First-principles data

PBEsol run on Lu3FeSb [P4/mmm], using the La3FeSb cell parameters finished: mean density of states in a window of roughly ±0.2 eV centred on EF = 1.066 states/eV per atom
r2SCAN+rVV10 run on Ti3Pt4 [I4/mmm] finished: E_f = -0.89 eV/atom
MS1 run on ScInN2 [Cm] finished: V/N = 15.2 Å^3/atom
r2SCAN run on Ga2Al2As3Sb [C2] finished: E_f = -0.45 eV/atom
PBEsol run on Hg3Zn2Te5 [I-4m2], uniaxial strain ∥ [001]: +1.2% finished: V/N = 31.8 Å^3/atom
PBEsol run on V2WTa2 [R-3m] finished: elastic stiffness coefficient c33 = 298.4 GPa, elastic stiffness coefficient c44 = 65.45 GPa, isotropically averaged Drude plasma energy = 7.123 eV, ħω_p,ab = 7.141 eV, Drude plasma energy ħω_p along the c axis = 7.086 eV, direction-averaged ρλ = 4.947 10⁻¹⁶ Ω m²
r2SCAN run on Sc2AlN3 [P-3m1], under biaxial strain of +1.6% in the (0001) plane finished: theoretical band gap = 0.75 eV
PET-OMat-S (machine-learned potential) run on AlN [Fm-3m], under biaxial strain of -1.2% in the (001) plane finished: lattice thermal conductivity at 300 K, averaged over x, y and z = 63.18 W/mK, 300 K lattice thermal conductivity (LTC) transverse to the c axis = 65.00 W/mK, c-axis κ_lat at 300 K = 59.54 W/mK, κl,avg (300 K, no isotope scattering) = 63.23 W/mK; vs expt.: unstrained AlN (2H, P63mc): thermal conductivity 285 W/(m K); unstrained AlN (P63mc): thermal conductivity 180 W/(m K) (substrate ceramic); unstrained AlN (phase not stated): thermal conductivity 185 W/(m K) (ceramic, sintered with 5% YF3, yttrium aluminate second phase)